DFT results

[LAK ΔSCF on r2SCAN geometries] amorphous mixed oxide of indium, gallium and zinc in the atomic proportions 5:1:3, In atom (neighbours O at 2.04, 2.10, 2.17, 2.29 and 2.34 Å; nearest metal Zn at 3.05 Å; 2.49 Å from the defect) at interstitial H (charge +1; as a hydroxyl; nearest metals In at 2.5 Å, In at 2.6 Å, In at 2.7 Å, In at 2.7 Å and In at 3.0 Å) (remark: not checked against measurements; a learned potential made the glass; without the cell's charged background, about 0.2 eV higher per unit of positive charge): core-level In 3d binding-energy shift (relative to its element's mean in the defect-free film) = 0.84 eV
[HSE06 (partly with r2SCAN force constants) + T-matrix and Boltzmann transport] GaN (gallium mononitride), magnesium-on-gallium substitution, q = -1, defect density 1×10²⁰ cm⁻³, without phonon-carrier scattering (remark: the same calculation in r2SCAN missed its lab check on dopants that give free carriers): mean phonon-defect scattering rate from the mass change alone (1 THz) = 0.018 ns⁻¹, mean phonon-defect scattering rate from the mass change alone (1.5 THz) = 0.088 ns⁻¹, mean phonon-defect scattering rate from the mass change alone (2 THz) = 0.27 ns⁻¹, mean phonon-defect scattering rate from the mass change alone (3 THz) = 1.3 ns⁻¹, mean phonon-defect scattering rate from the mass change alone (4 THz) = 4.5 ns⁻¹, mean phonon-defect scattering rate from the mass change alone (6 THz) = 35 ns⁻¹
[HSE06 on r2SCAN geometries] melt-quenched amorphous InGaZnO4 (quench rate 3 K/ps), In atom (bonded to 5 O; 3.72 Å from the defect) at interstitial H (charge -1; as H on metal; nearest metals Zn at 1.6 Å, Zn at 1.8 Å, Ga at 2.8 Å, Ga at 3.0 Å and In at 3.1 Å) (remark: such values missed their lab check, which had only other elements; a learned potential made the glass; usually not the lowest form at this charge): quadrupole coupling C_Q of ¹¹⁵In = 440 MHz
[BEEF-vdW on rescaled rev-vdW-DF2 geometries] Br_Al defect 2.1 Å beneath the Al/Ru-terminated (110) surface of RuAl (remark: the same calculation in rev-vdW-DF2 missed its lab check on pure metals): substitution energy (Br taken from gaseous HBr minus ½ H2, Al returned to solid Al) = 4.71 eV, segregation energy (from the like site 4.2 Å deep, negative if this site is favored) = -0.01 eV
[rev-vdW-DF2] splitting of W(CH3)2* into co-products W(CH3)* and CH3* on the (110) face of tungsten (remark: this method missed its lab check): activation barrier from the adsorbed reactant = 0.70 eV
[r2SCAN+rVV10] clean CoSi2(111) surface with Si–Co–Si trilayer termination, surface Si atom (bonded to 3 Co and 3 Si, and to N of the adsorbate; 0.1 Å below the adsorbate-free surface's top heavy atom) beside intact adsorbed pyridine, areal coverage of 0.91 per square nanometer: shortest bond length Si-Co = 2.27 Å, longest bond length Si-Co = 2.29 Å, shortest bond length Si-Si = 2.58 Å, longest bond length Si-Si = 2.59 Å, bond length Si-N (to the adsorbate) = 1.92 Å
[r2SCAN+rVV10 with spin–orbit coupling] Cl on O's site in free-standing monolayer BiOCl (remark: the same atoms are lower as another defect; such values missed their lab check): transition level above valence band (+1/0) = 2.41 eV, transition level below conduction band (+1/0) = 0.44 eV, transition level relative to the vacuum level (+1/0) = -5.33 eV, transition level above valence band (0/-1) = 3.00 eV, transition level below conduction band (0/-1) = -0.16 eV, transition level relative to the vacuum level (0/-1) = -4.73 eV
[PBE0-D3(BJ)/SMD//B3LYP-D4] the aqueous oxidation of the Ga-P bond of Ga(OH)2(H2O)-PH2 (a cluster model of GaP) by Cl2, 3 further explicit waters, etchant at 1 mol/L, multistep oxidation (remark: this method missed its lab check; no saddle was found, so a constrained structure stands in for it; includes the metal's uptake of water; the metal may hold too few waters): Gibbs energy of the first transition state relative to the separated reactants (P-Cl forms and Cl-Cl breaks, 25 °C) = 2.3 kJ/mol, Gibbs energy of the second transition state relative to the separated reactants (P-Cl forms, 25 °C) = -206.9 kJ/mol
[HSE06 ΔSCF on r2SCAN+rVV10 geometries] β-Si3N4 (0001) with surface densities of 6.0 nm⁻² for NH2 and 6.0 nm⁻² for NH, C atom (in C7H14HfN3; bonded to H, 2 C and Hf; one of 5 alike) of the adsorbed product of the step N-Hf(C5H5)(NMe2)2* + N2H4 → N-Hf(C5H5)(NMe2)(NHNH2)* + HNMe2 (earlier: HfCp(NMe2)3 binds at N-H and loses NMe2 as HNMe2), areal coverage of 0.67 per square nanometer (remark: its lab check passed, but had no case like this; the product may have lower forms): core-level C 1s binding energy (from the vacuum level of the adsorbate-free surface, calibrated to one measured line) = 289.13 eV
[r2SCAN+rVV10//rev-vdW-DF2] Ir(cyclo-CCHCHCHCH)* → Ir* + cyclo-CCHCHCHCH* on Ir(211) (remark: the same calculation in rev-vdW-DF2 missed its lab check): activation barrier from the adsorbed reactant = 1.43 eV
[optB88-vdW//r2SCAN+rVV10] amorphous SiO2 with 4.1 OH per nm², reaction [C2H3O2]* + Hf(OiPr)4 → OiPr* + [C2H3O2]Hf(OiPr)3 (Hf(OiPr)4 = tetraisopropoxohafnium) at a full inhibitor layer of acetic acid (bound by AcOH + OH* → C2H3O2* + H2O; 3.4 per nm²), less one molecule per cell,, 1.45 nm² cell (remark: not checked against measurements; one patch of a glass that a learned potential made; the slab has a lower form): reaction energy (from the separated reactants to the adsorbed products) = -1.98 eV, reaction energy (from the separated reactants to the separated products) = -0.33 eV
[DD-RSH-CAM] MgO (magnesium monoxide), vanadium-on-magnesium substitution: distance from the V atom to its nearest neighbour, O (charge 0) = 2.14 Å, displacement of the V atom from the lattice site (charge 0) = 0.00 Å
[scalar-relativistic PBE0] pair of neutral Cr and La atoms in vacuum, ΔE = E_pair − ΣE_atom, lowest electronic state identified (remark: not checked against measurements): interaction energy (1.3 Å apart) = 34.80 eV, interaction energy (1.4 Å apart) = 21.15 eV, interaction energy (1.5 Å apart) = 12.51 eV, interaction energy (1.6 Å apart) = 7.031 eV, interaction energy (1.8 Å apart) = 1.353 eV, interaction energy (2 Å apart) = -0.393 eV
[transition-state theory on optB88-vdW//r2SCAN+rVV10] TiN(111) + 1 ML O (next-layer N sites) + 1/3 ML H (on O), reaction RuCp2 → C10H9Ru* + H* (by C-H scission; RuCp2 = bis(cyclopentadienyl)ruthenium), at a gas pressure of 10 Pa, in a 0.93 nm² simulation cell (remark: r2SCAN+rVV10 missed its lab check on sticking probabilities; a structure isn't fully relaxed; with estimated vibrations): log10 of the rate constant of the reaction from the adsorbed state in s⁻¹ (250 °C) = -19.6
[B2GP-PLYP-D3(BJ)//ωB97X-D3(BJ)] gaseous WHF5, name: pentafluorohydridotungsten (remark: not checked against measurements): vertical ionization energy = 12.79 eV, adiabatic ionization energy (the cation is rearranged) = 8.95 eV, vertical electron affinity = 2.11 eV, adiabatic electron affinity = 3.04 eV, anion vertical detachment energy = 3.58 eV
[r2SCAN+rVV10] monoclinic (P21/c) ZrO2 with Al on 6.25% of the cation sites and compensating vacancies on 1.56% of the O sites, clamped to the polar phase's (001) plane at 0% biaxial strain, in its own lowest orientation, one quasi-random Zr30Al2O63 cell: effective coordination number of Al = 5.2, mean bond length of Al = 1.924 Å, effective coordination number of Zr = 6.6, mean bond length of Zr = 2.133 Å, effective coordination number of O = 3.3, mean bond length of O = 2.119 Å
[optB88-vdW//rev-vdW-DF2] CH3F/θ-CuAl2(001) (Al-terminated) (remark: the same calculation in rev-vdW-DF2 missed its lab check): adsorption energy (negative if bound) = -0.27 eV, formation energy (against CH4(g), HF(g) and H2(g)) = 0.80 eV
[DFT (LDA)] Ce-substituted Pca2₁ ZrO2, 3.12% of cation sites, zero stress, one Zr31CeO64 special quasirandom structure (SQS) (remark: not checked against measurements): mean optical permittivity = 5.58
[PBE0-D3(BJ)] gas-phase reaction PtCl → Pt + Cl (remark: not checked against measurements; spin-orbit coupling is treated only roughly; a ground state's spin is unsure): bond dissociation enthalpy at 298 K = 294.2 kJ/mol, reaction entropy at 298 K and 1 bar = 99 J/(mol K)
[PBEsol + Boltzmann transport with a constant mean free path] Pt3Sb [I4/mmm, No. 139], r2SCAN-optimized geometry (remark: not checked against measurements): transverse orbital magnetoresistance Δρ/ρ (averaged over three axes, with field times mean free path at 100 T nm) = 1.2 %, transverse orbital magnetoresistance Δρ/ρ (averaged over three axes, with field times mean free path at 1000 T nm) = 53 %, longitudinal orbital magnetoresistance Δρ/ρ (averaged over three axes, with field times mean free path at 100 T nm) = 0.27 %, longitudinal orbital magnetoresistance Δρ/ρ (averaged over three axes, with field times mean free path at 1000 T nm) = 7.5 %
[r2SCAN+rVV10] amorphous SiOCN network in which 11% of the atoms are hydrogen (simulation cell Si40O40N18C10H14), reaction Si-N + H2 → Si-H + H-N of one molecule with one Si-N bond, at one 1.73 Å bond picked as typical, with the attacked Si bonded to 2 O, 1 N and 1 C, and the leaving N to 3 Si at angles of 116° and 118° to the bond, at the transition state (remark: the glass is a bond-switching model; the attacked bond doesn't fully break): Bader charge of the attacked Si = 3.06 e, Bader charge of the leaving N = -2.13 e, Bader charge of the molecule's attacking H = -0.59 e, Bader charge of the transferred H = 0.42 e
[LDA + Landauer transport] Mn substituting for Al at the Σ5 (310)[001] symmetric tilt grain boundary in CsCl-type NiAl, 3.86 solute atoms per nm² (remark: the same calculation in r2SCAN missed its lab check on pure metals' clean boundaries; what a magnetic solute adds depends strongly on the functional; may not be converged): specific resistance added to the clean boundary's = 0.124 fΩ m², specific resistance = 0.673 fΩ m², mean electron reflection probability = 40.4 %, Landauer conductance per area = 0.6007 ×10¹⁵ S/m²
[r2SCAN+rVV10] Si(111), with one H on each top Si atom, etch step (*Si)3SiH + F(g) → (*Si)3Si• + HF(g) (F• taking H), 1.15 nm² cell: zero-point correction to the reaction energy (from the separated reactants to the separated products) = 0.04 eV
[PBEsol + Boltzmann transport with a constant relaxation time] Ni3P [I-4], r2SCAN structure (remark: the same calculation in r2SCAN missed its lab check on Hall coefficients for a constant mean free path; so anisotropic that a polycrystal's value can lie far from the mean): ordinary weak-field Hall coefficient at 295 K (negative if electron-like) (field along a) = -0.460 ×10⁻¹⁰ m³/C, ordinary weak-field Hall coefficient at 295 K (negative if electron-like) (field along c) = 7.52 ×10⁻¹⁰ m³/C, ordinary weak-field Hall coefficient at 295 K (negative if electron-like) (averaged over directions) = 2.20 ×10⁻¹⁰ m³/C